When trigonal HfAsI in P3m1, no. 156 is calculated with PET-OMAD-S+D3(BJ) (machine-learned potential), the compression modulus is 37 GPa.